| Compound | Symmetry | Case | Theory | Remark | Result |
|---|---|---|---|---|---|
| interphase-boundary diffusion of Ga along coincidence-matched Ru(0001)/Ti-terminated TiN(111) | - | matched at 16:13 surface cells, rotated by 13.9°, TiN strained by 0.3% and 0.3% | r2SCAN | this method missed its lab check; an idealized interface | segregation energy from its most stable site in bulk Ru (negative if bound) -0.53 eV |
| low-quartz SiO2(0001) with 9.7 geminal silanol groups per square nanometre | - | one impact of a neutral 25 eV Ar atom, incident along the normal, on a line that passes 1.53 Å from O at the top and 1.77 Å from H 0.1 Å below the top, slab at 0 K | r²SCAN molecular dynamics | the total energy wasn't well conserved; one trajectory, not a mean | greatest recoil energy of any of the slab's Si atoms 1.75 eV; greatest recoil energy of any of the slab's O atoms 7.10 eV; greatest recoil energy of any of the slab's H atoms 1.09 eV |
| CH2NH2* fragmentation step giving CH2* + NH2* on a Ti5Si3(0001) slab with an Si/Ti mixed termination | - | - | RPBE//rev-vdW-DF2 | not checked against measurements; the program warned about an electronic state | reaction energy (each species adsorbed separately) -0.57 eV |
| amorphous ternary oxide containing indium and gallium in a mole ratio of 3 to 1 | - | In atom (bonded to 6 O; 2.81 Å from the defect) at interstitial H (charge -1; as a hydroxyl; nearest metals In at 2.4 Å, Ga at 2.6 Å, In at 2.6 Å, In at 2.7 Å and In at 2.8 Å) | r2SCAN | such values missed their lab check, which had only other elements; a learned potential made the glass; it may ionize in a larger cell; metals trap two of the electrons, and in HSE06 such forms are almost never as stable as charge +1 | quadrupole coupling C_Q of ¹¹⁵In 102 MHz; field-gradient asymmetry η 0.31 |
| Be/Sn co-substituted wurtzite AlN with cation-site fractions of 25% Be and 25% Sn | - | stress-free, one quasi-random Al24Be12Sn12N48 cell, lowest unconstrained path found for polarization reversal in 48 formula units | r²SCAN+rVV10 | - | volume per cation site (at the transition state) 21.85 Å³; c/a ratio (at the transition state) 1.604; computed band gap (at the transition state) 1.92 eV |
| OH-terminated β-Ga2O3(010) with 5.8 terminal and 5.8 bridging hydroxyls per nm² | - | N atom (in C8H24N4Ta; bonded to 2 C and Ta; one of 4 alike) of the adsorbed product of the step O-H* + Ta(NMe2)5 → O-Ta(NMe2)4* + HNMe2, coverage 0.73 per nm² | HSE06 ΔSCF on r²SCAN+rVV10 geometries | its lab check passed, but had no case like this; the product may have lower forms | core-level N 1s binding energy (from the vacuum level of the adsorbate-free surface, calibrated to one measured line) 402.25 eV |
| zinc-blende ZnSe | F-43m | Au on Zn's site, net spin 2 μB at charge +1 and 1 μB at charge 0 | HSE06 | - | transition level above valence band (+1/0) 0.13 eV; transition level below conduction band (+1/0) 2.29 eV |
| amorphous In-Ga-Zn oxide (In:Ga:Zn = 1:2:1) | - | O atom (bonded to 1 In, 1 Ga and 3 Zn; 2.93 Å from the defect) at interstitial H (charge -1; as H on metal; nearest metals Zn at 1.6 Å, Zn at 1.8 Å, Zn at 2.9 Å, In at 3.3 Å and Ga at 3.5 Å) | r2SCAN | such values missed their lab check; a learned potential made the glass; usually not the lowest form at this charge; includes a lasting rearrangement of the glass | quadrupole coupling C_Q of ¹⁷O 1.24 MHz; field-gradient asymmetry η 0.83 |
| aqueous [Y(NO3)(OH)(H2O)5]⁺ | - | distorted dodecahedral, singlet, ligand bound by 2 O; ligand, in any protonation state: nitrate | B3LYP-D4/C-PCM with no outer waters | - | shortest bond length from Y to the ligand's O 2.506 Å; longest bond length from Y to the ligand's O 2.574 Å; bond length from Y to hydroxide 2.139 Å; shortest bond length from Y to water 2.414 Å; longest bond length from Y to water 2.431 Å |
| galena (PbS) | Fm-3m | Te on S's site | r²SCAN+rVV10 with HSE06 band edges | this method missed its lab check | only stable charge 0.00 e |
| zinc-blende gallium monoarsenide | - | boron–copper defect pair (BGa–CuGa), charge 0, atom: As with 1 B at 2.13 Å, 1 Cu at 2.40 Å and 2 Ga at 2.48 to 2.52 Å, 2.1 Å from the defect | r²SCAN ΔSCF | such values missed their lab check; the ground state's spin is unsure; one k-point can split like atoms by about 0.3 eV; less sure, as charge may have moved towards the hole | core-level As 3d binding-energy shift (relative to the perfect crystal) -0.22 eV; final-state (screening) part of the As 3d shift (relative to the perfect crystal) -0.25 eV |
| initially bare NbN(100) after substitution of 5.2 N/nm² by O | - | 0.78 nm² cell | r²SCAN+rVV10 | from a provisional projection; the slab may be too thin | mean ICOHP of the intact back bonds to N before the modification (surface Nb bonded to 1 O of the added atoms) -3.15 eV; mean ICOHP of the intact back bonds to N after the modification (surface Nb bonded to 1 O of the added atoms) -3.30 eV |
| dissociation of adsorbed SiH4 into adsorbed SiH3 and H on the F-covered, Si-terminated NbSi2(10-12) surface (16.3 F nm⁻²) | - | 1.53 nm² cell | RPBE//rev-vdW-DF2 | the layer has a lower arrangement that the search missed; the surface itself rearranges; the layer rearranges into a higher form than its reference, and a lower one may exist; may include a further rebuilding of the surface | energy of the transition state relative to the gas-phase reactant 2.29 eV |
| Mo(PF3)6 adsorbed on Mo(110) precovered with 3.4 I per nm² | - | 1.75 nm² cell | rev-vdW-DF2 | a ligand is bound by another atom than usual | net Bader charge on the adsorbate -0.80 e; work function change on adsorption 0.88 eV; highest harmonic wavenumber of the adsorbate 898 cm-1 |
| InAl7N8 | Cm | rhenium-for-indium substitution (ReIn), an ordered alloy | HSE06 | - | lowest stable charge -1 e |
| Nb–O bond cleavage in NbO(OH)2-ONbO(OH)2 (a cluster model of Nb2O5) by HF in aqueous solution | - | 3 further explicit waters, etchant at 1 mol/L, a path on which the metal first binds the new group | PBE0-D3(BJ)/SMD//B3LYP-D4 | this method missed its lab check; the change with temperature is unreliable; the metal has fewer neighbors than in many solids, so may react far more easily than its film; the metal may hold too few waters; ωB97M-V's barriers on metals are below measured ones; forms with a further bridge, which can be much lower, were left out | log10 of the Eyring rate per bond in s⁻¹ (80 °C, 1 mol/L of etchant) 8.5 |